Calculated properties

PBE+D3(BJ) gives the (100) face of monoclinic InGaO3 (No. 12) (slab thickness = 12.7 Å) a calculated band gap of 1.78 eV. In experiments on bulk InGaO3 (β-Ga2O3 type, C2/m), the band gap is 3.3 eV (approximate). PBE0@PBE predicts that the (100) face of SrZnPF (No. 129) (slab thickness = 8.1 Å) has a calculated band gap of 2.73 eV. rev-vdW-DF2 predicts that Sn2WCrS8 (Pmm2) has a calculated band gap of 0.00 eV. HSE06 predicts that Al4Sb3P (No. 215) has a calculated band gap of 1.57 eV.